Simulation summary

GFN1-xTB (tight binding) predicts that beta-N₄Si₃ has an E − E(I4̄3d) of -105.7 meV per atom.
GGA-PBE predicts that beta-Ge3N4 (P63/m) has an E − E(I4̄3d) of -60.77 meV per atom.